Calculated properties

At the HSE06 with spin–orbit coupling level, electron carriers in perovskite ZrCaS3 shows a Seebeck coefficient at 900 K (doping 1e+18 per cm³) of -720 μV/K, a Seebeck coefficient at 900 K (doping 1e+19 per cm³) of -521 μV/K, a Seebeck coefficient at 900 K (doping 1e+20 per cm³) of -324 μV/K and a Seebeck coefficient at 900 K (doping 1e+21 per cm³) of -136 μV/K. According to HSE06 with spin–orbit coupling, holes in ZnWO4 [C2/c] has a Seebeck coefficient at 900 K (doping 1e+18 per cm³) of 785 μV/K, a Seebeck coefficient at 900 K (doping 1e+19 per cm³) of 587 μV/K, a Seebeck coefficient at 900 K (doping 1e+20 per cm³) of 389 μV/K and a Seebeck coefficient at 900 K (doping 1e+21 per cm³) of 201 μV/K. According to HSE06 with spin–orbit coupling, electron carriers in Ni4Zr2HfSb4 [I-42m] has a Seebeck coefficient at 900 K (doping 1e+18 per cm³) of -230 μV/K, a Seebeck coefficient at 900 K (doping 1e+19 per cm³) of -467 μV/K, a Seebeck coefficient at 900 K (doping 1e+20 per cm³) of -296 μV/K and a Seebeck coefficient at 900 K (doping 1e+21 per cm³) of -124 μV/K. At the HSE06 with spin–orbit coupling level, electrons in BaCaMgSb2 [Cmc21] shows a Seebeck coefficient at 900 K (doping 1e+18 per cm³) of -340 μV/K, a Seebeck coefficient at 900 K (doping 1e+19 per cm³) of -326 μV/K and a Seebeck coefficient at 900 K (doping 1e+20 per cm³) of -154 μV/K.